compound & symmetry & case & method & remark & mean electron effective mass [electron masses] \\
\hline
tetragonal ordered Sr$_{0.5}$Ca$_{0.5}$Mo$_{0.5}$W$_{0.5}$O$_4$ & I$\bar{4}$ & ε$_{biax}$ = +1% in the (001) plane & PBE & doubtful & 3.01 \\
monoclinic AlB$_5$P$_6$ & Cm & uniaxial strain ε = -1.6% along [100] & PBE & - & 0.31 \\
monoclinic sodium hydroxide & - & - & PBE & - & 0.47 \\
monoclinic ordered MoS$_{0.25}$Se$_{1.75}$ & Cm & under an applied pressure of 3 GPa & GFN1-xTB (tight binding) & doubtful & 0.91 \\
ordered AlTe$_{0.25}$Se$_{0.5}$S$_{0.25}$ & - & ultrathin sheet & PBEsol & - & 0.45 \\
AgAlTe2 & I-42d & +0.75% biaxial strain in the (001) plane & LDA & - & 0.09 \\
monoclinic Rb$_2$N$_2$O$_3$Se$_2$S & Pm & ε$_{biax}$ = +1.6% in the (001) plane & PBE & doubtful & 1.32 \\
Si2CO6 & C2 & - & PBE & - & 0.76 \\
In2Ga3P5 & R3m & -0.75% biaxial strain in the (0001) plane & PBEsol & - & 0.09 \\
orthorhombic Ge$_2$ZrSnO$_6$ & Amm2 & - & LAK & - & 0.43 \\
monoclinic ordered Si$_{0.5}$Ge$_{2.5}$N$_4$ & Pm & biaxially strained by +2.4% in the (001) plane, cell otherwise fixed & PBEsol & - & 0.25 \\
tetragonal PbSi$_4$C$_5$ & I$\bar{4}$m2 & - & PBEsol & - & 0.32 \\
SnSSe & - & ultrathin sheet & PBE+SOC & - & 0.36 \\
cubic scandium fluoride & - & - & LDA & doubtful & 1.50 \\
HfTiSi2O8 & Pmmm & -3% biaxial strain in the (010) plane & r2SCAN & - & 0.77 \\
rutile-type vanadium(II) fluoride & - & ε$_{biax}$ = +1% in the (001) plane & WC & - & 0.57 \\